Simulation summary

r2SCAN+U run on CuMoO4 in P21/c, metal: Li finished: reduction limit against Li = 3.21 V, capacity for Li of the first step of reduction = 180 mAh/g